First-principles data

Crystal	Space group	Functional	Bulk modulus [GPa]
CaMn₂C₂	Fddd, orthorhombic	PET-OMat-S (machine-learned potential)	172
Al₃GaS₆	Cm, monoclinic	PBEsol	31
Mg₂Pt₄AlGa₃	Fmm2, orthorhombic	PET-MAD-S 1.6 (machine-learned potential)	114
Y₂CoAl	P4/mmm, tetragonal	PET-OMat-S (machine-learned potential)	69
NbPt₈	I4/mmm, tetragonal	PBEsol	284
ZrAg2In	Fm-3m	PET-OMAD-S (machine-learned potential)	108
Sr₆LiMgPd₆	C2/m, monoclinic	r2SCAN	45
Co₂Cu₂In₂BiSb	Pm, monoclinic	PET-OMat-S (machine-learned potential)	88
Ta₄W₅	P3̄m1, trigonal	EAM (force field)	249
MnFePd₄Al₈	P2/m, monoclinic	PET-OMat-S (machine-learned potential)	131
La2Pd5PtGa	Cm	MACE-MPA-0 (machine-learned potential)	105
Ti₄Rh₄AsP₃	P4̄3m, cubic	r2SCAN	181
Hf₂ZrTi₇Zn₁₀	I4mm, tetragonal	PET-OMat-S (machine-learned potential)	111
MgP₂	Pna2₁, orthorhombic	r2SCAN	60
bromine(I) chloride	Cmcm, orthorhombic	r²SCAN+D3(BJ)	12
K₄AuCuAsP	Cm, monoclinic	PBEsol	25
Co₂ZnGe	P4/mmm, tetragonal	PBEsol	194
Ti₃Fe₅RuSi₂Ge	Cm, monoclinic	PET-OMat-S+D3(BJ) (machine-learned potential)	241
MgCuAgTiS₄	I4̄, tetragonal	PBEsol	73
Hf₂MoPd	Fm3̄m, cubic	PBEsol	177
Cs₂RbKCd₄Sb₄	C2/m, monoclinic	PET-MAD-S 1.6 (machine-learned potential)	23
In2Ga2BAs5	R3m	PET-MAD-S 1.6 (machine-learned potential)	65
Zn₂Ge₃O₈	C2/m, monoclinic	MACE-MPA-0 (machine-learned potential)	137
MgNi₅P₂	Immm, orthorhombic	PBEsol	165
YCu₃Ga₂	P6₃/mmc, hexagonal	PET-OMAD-S (machine-learned potential)	96
Li₄Sr₄Bi₃Sb	I4mm, tetragonal	PBEsol	33
W2Mo2RuRhCo10	Imm2	PET-OMat-S (machine-learned potential)	245
Z phase (TaCrN)	-	MACE-MPA-0 (machine-learned potential)	268
YScC₃N₆	Cm, monoclinic	MACE-MPA-0 (machine-learned potential)	116
ScHfTi₂Sb₂	I4mm, tetragonal	SevenNet-l3i5 (machine-learned potential)	100
Tl2Se5	C2/m	PBEsol	30
SrCuBiSe₃	P2₁/m, monoclinic	PET-OMat-S+D3(BJ) (machine-learned potential)	46